Simulation summary

RhNiAl2 (P4/mmm), +1.2% uniaxial strain along [001] by GGA-PBE => lowest zone-center optical phonon frequency (negative if imaginary) 143.0 cm^-1
MgLu<sub>2</sub>Ta (Fm-3m, #225) by MACE-MPA-0 (machine-learned potential) => lowest zone-center optical phonon frequency (negative if imaginary) 66.07 cm^-1
RbCaInP2 (P-4m2) by GGA-PBEsol => lowest zone-center optical phonon frequency (negative if imaginary) 47.24 cm^-1
ordered Hf<sub>0.5</sub>Ti<sub>0.5</sub>Ge (Pmma, #51) by MACE-MPA-0 (machine-learned potential) => lowest zone-center optical phonon frequency (negative if imaginary) 28.25 cm^-1
half-Heusler LuAuSn by r2SCAN meta-GGA => lowest zone-center optical phonon frequency (negative if imaginary) 131.6 cm^-1
hcp Ni (P63/mmc), +1.5% biaxial strain in the (0001) plane by revPBE => lowest zone-center optical phonon frequency (negative if imaginary) 133.0 cm^-1
ordered Sn<sub>0.75</sub>Si<sub>0.25</sub>O<sub>2</sub> (Immm, #71) by GGA-PBEsol => lowest zone-center optical phonon frequency (negative if imaginary) 98.86 cm^-1, direction-averaged optical dielectric constant 4.364, polarization-averaged long-wavelength refractive index 2.089
InB<sub>2</sub>N<sub>2</sub>P (P3m1, #156) by MACE-MPA-0 (machine-learned potential) => lowest zone-center optical phonon frequency (negative if imaginary) 86.13 cm^-1
Ca<sub>2</sub>TiSnO<sub>6</sub> (P4/mmm, #123) by rigid-ion Morse (force field) => lowest zone-center optical phonon frequency (negative if imaginary) 72.55 cm^-1
RuNiCo (Imm2) by PET-OMat-S (machine-learned potential) => lowest zone-center optical phonon frequency (negative if imaginary) 173.7 cm^-1
ordered Mg<sub>0.5</sub>Zn<sub>0.5</sub>O (P4/mmm, #123), +3% biaxial strain in the (001) plane by GGA-PBEsol => lowest zone-center optical phonon frequency (negative if imaginary) 148.7 cm^-1, direction-averaged optical dielectric constant 4.371, polarization-averaged long-wavelength refractive index 2.091, birefringence (n<sub>e</sub> − n<sub>o</sub>) -0.024
WMoS<sub>2</sub>Se<sub>2</sub> (P-6m2, #187), -3.6% biaxial strain in the (0001) plane by GFN1-xTB (tight binding) (remark: doubtful: it relaxed to a cell whose proportions differ from the given one's by over 8%) => lowest zone-center optical phonon frequency (negative if imaginary) 23.92 cm^-1